DFT results

At the DD-PBE0 on HSE06 geometries level, a Ca atom occupying a Ga lattice site paired with a Cd atom occupying a Ga lattice site in wurtzite gallium(III) nitride (space group P6_3mc) (charge +1, spin 3/2, about C1 symmetry, nucleus: Ca with 4 N at 2.19 to 2.26 Å, part of the defect, 2.26 Å from the atom with the most spin) (remark: a state with opposed spins is lower; the ground state is unsure; the isotropic part lacks core polarization) shows a ⁴³Ca Fermi contact coupling of -5.18 MHz and an anisotropic ⁴³Ca hyperfine constant b (A∥ = a + 2b) of -1.94 MHz.